formula, symmetry, case, theory, result
ZnScGaO4, R3m, (11-20) surface, r2SCAN+rVV10, electron affinity at the semilocal level 3.04 eV; ionization potential (semilocal DFT) 5.96 eV
MgCdZn2Te4, I-4, -, DFT (r2SCAN), calculated energy gap 1.9 eV